Computed values

With AM05, we obtain for Ba4CuAu2Zn [Cm] (remark: doubtful: it includes the strain energy of another functional's geometry) an energy of formation of -0.27 eV/atom.

Calculations on Al2 In1 P2 Sb1 [Cm] with HSE06 yield an energy of formation of -0.45 eV/atom.

With PBEsol, we obtain for Bi1 Ir1 Sc1 [F4̄3m] an energy of formation of -0.60 eV/atom.

Calculations on Cd1 Hg1 S3 Se1 Zn2 [Cm] with MACE-MPA-0 (machine-learned potential) yield an energy of formation of -0.58 eV/atom.

With r2SCAN, we obtain for ScZrSe3 [P-6c2] an energy of formation of -1.74 eV/atom.

Calculations on Cu2 V1 [P6/mmm] with HSE06 (remark: doubtful: it includes the strain energy of another functional's geometry) yield an energy of formation of 0.16 eV/atom.

With HSE06, we obtain for Cu2 Y3 Zn4 [C2/m] (remark: doubtful: it includes the strain energy of another functional's geometry) an energy of formation of -0.34 eV/atom.

Calculations on Bi4 Ni4 Ti3 [I4̄2m] with SevenNet-0+D3(BJ) (machine-learned potential) yield an energy of formation of -0.29 eV/atom.

With r2SCAN+D3(BJ), we obtain for a two-dimensional crystal of Bi5 Sb1 Se3 Te6 [Cm] (1 layer) an energy of formation of -0.24 eV/atom.

Calculations on PbGeSi3 [Imm2] with r2SCAN yield an energy of formation of 0.22 eV/atom.

With WC, we obtain for Ca1 Se1 Te1 Y1 [R3m] (remark: doubtful: it includes the strain energy of another functional's geometry) an energy of formation of -1.72 eV/atom.

With LAK, we obtain for LuClBr2 [C2/m] (remark: doubtful: it includes the strain energy of another functional's geometry) an energy of formation of -2.37 eV/atom.

Calculations on Cd2 Cu6 Mg2 Pd1 Pt1 [R3m] with vdW-DF2 (remark: doubtful: it includes the strain energy of another functional's geometry) yield an energy of formation of -0.19 eV/atom.

Calculations on Ag1 Co6 Cu4 Ni1 [Cm] with r2SCAN yield an energy of formation of 0.17 eV/atom.

Calculations on La4 N2 O3 [C2/m] with MACE-MPA-0+D3(BJ) (machine-learned potential) yield an energy of formation of -2.60 eV/atom.

Calculations on F2 O3 Te2 [P1̄] with MS0 (remark: doubtful: it includes the strain energy of another functional's geometry) yield an energy of formation of -1.49 eV/atom.